Simulation summary

The (0001) surface of WC-type NbN in P-6m2 (ending in half a plane of N over Nb) was studied in DFT-r2SCAN, where its outer atoms move out from slab middle (N) equals -0.32 Å. Within r2SCAN with HSE06 band edges, antimony at the tin position in SnCd2SiP4 in No. 82 is found to have a unpaired electrons (charge +1) of 0.00, a unpaired electrons (charge 0) of 1 and a unpaired electrons (charge -1) of 0.00. Within r2SCAN+rVV10 with HSE06 band edges, an oxygen monovacancy in C22H24N4O4Zn in No. 2 (2i site, fractional coordinates 0.12, 0.82, 0.14, in equilibrium with the competing phases the host would decompose into) (remark: further charges may be stable) is found to have a formation energy with Fermi level at valence band top (charge +2) of 0.24 eV, a formation energy with Fermi level at valence band top (charge +1) of 0.92 eV and a formation energy with Fermi level at valence band top (charge 0) of 1.44 eV. the Bi6SeO12(10-11) surface in No. 148 (top layer O, then Bi, from the bulk band edges) was studied in DFT-HSE06, where its ionization potential equals 6.37 eV. Within DFT-HSE06, the (10-1) surface of Ca2MgWO6 in P21/c (ending in O over O, from the bulk band edges) is found to have an ionization potential of 8.03 eV. A magnesium interstitial in clinoenstatite (magnesium metasilicate) in No. 14 (growth conditions giving the lowest defect formation energy) was studied in r2SCAN with HSE06 band edges (remark: further charges may be stable), where its formation energy with Fermi level in mid gap equals 1.36 eV. Within DFT-r2SCAN, a dilute La impurity in Pd2CeSi2 in No. 139 (remark: it replaces Ce; with a chemical potential of -2.6 eV for the replaced atom) is found to have a heat of solution from its element of -2.66 eV. Within DFT-r2SCAN, Zr migration by the interstitial mechanism in AlN in P63mc (wurtzite, charge +4) (remark: In r2SCAN a form with the displaced host atom further from the guest, or the host further rearranged, lies up to 0.6 eV below the lowest compact form) is found to have a migration barrier (within the (0 0 1) plane) of 1.83 eV and a upper bound on the migration barrier (in all three dimensions) of 2.18 eV. A random substitutional alloy of Ba(FexIr1−x)2P2 (x = 0.75) in No. 139 was studied in DFT-r2SCAN, where its formation energy equals -0.84 eV per atom. Within DFT-HSE06, scandium at the zirconium position complexed with silicon at the zirconium position in monoclinic zirconium oxide (remark: the host may rearrange around Sc_Zr–Si_Zr(+2); another spin is within 0.1 eV) is found to have a net spin moment (charge +2) of 3 μB. the WCaB3(001) surface in No. 11 (top layer Ca, then W) was studied in DFT-r2SCAN, where its work function equals 3.38 eV. Pt_i diffusion in wurtzite beryllium monoxide in No. 186 (q=+2) was studied in DFT-r2SCAN, where its migration barrier (in all three dimensions) equals 1.17 eV. Within r2SCAN+rVV10, a self-localized electron in In3AsP2 in No. 9 (remark: no self-trapped carrier was found) is found to have a trapping energy of 0.00 eV. Within r2SCAN with HSE06 band edges, barium at the rubidium position in Al6NaRb2F21 in No. 5 (remark: further charges may be stable; By its imaginary polar vibration the perfect crystal would distort at 0 K, and these numbers are for the undistorted form) is found to have an emission width at 300 K (hole capture at charge 0) of 0.65 eV. Within DFT-HSE06, the iridium(IV) fluoride(001) surface in No. 43 (top layer 2 F, then IrF2, from the bulk band edges) is found to have an electron affinity of 8.77 eV. Within DFT-HSE06, La on Ca's site next to Y on Ca's site in CaF2 in Fm-3m (remark: the host may rearrange around La_Ca–Y_Ca(0)) is found to have a binding energy (positive if they attract) (between neutral defects) of 1.06 eV. Within DFT-r2SCAN, the (001) surface of YbSn in P4/mmm (ending in half a plane of Yb over Sn) is found to have an outer atoms move out from slab middle (Yb) of -0.56 Å. Within DFT-r2SCAN, the (001) surface of Fe7Co in C2/m (ending in Fe over Fe, Fe, Fe and Co) is found to have a work function of 3.80 eV. the inverse Heusler NiFe2Si(100) surface (top layer half a layer of FeSi, then FeNi) was studied in DFT-r2SCAN, where its tensile surface stress averaged over directions equals 3.4 N/m. A magnesium interstitial in MgNa6S4 in No. 186 was studied in r2SCAN with HSE06 band edges (remark: further charges may be stable), where its emission width at 300 K (hole capture at charge 0) equals 0.58 eV. Within r2SCAN with HSE06 band edges, copper at the magnesium position in magnesium selenate in No. 63 is found to have a transition level above valence band (+1/0) of 1.06 eV, a transition level below conduction band (+1/0) of 4.28 eV, a transition level above valence band (0/-1) of 3.83 eV and a transition level below conduction band (0/-1) of 1.51 eV. the TaNd3O7(001) surface in No. 20 (top layer Nd2O3, then O and, on the other side, top layer O, then O and NdTa) was studied in DFT-r2SCAN, where its mean surface energy equals 1.23 J/m², its empty surface states below conduction bottom equals 0.40 eV and its mean tensile surface stress averaged over directions equals 0.8 N/m. Aluminum at the zinc position in zinc metaarsenite in No. 14 was studied in r2SCAN+rVV10 with HSE06 band edges, where its unpaired electrons (charge +1) equals 0.00, its unpaired electrons (charge 0) equals 1 and its unpaired electrons (charge -1) equals 0.00. the CaSiP2O8(112) surface in No. 12 (top layer O, then O and P) was studied in DFT-r2SCAN, where its filled surface states above valence top equals 1.49 eV, its empty surface states below conduction bottom equals 0.11 eV and its tensile surface stress averaged over directions equals -0.4 N/m.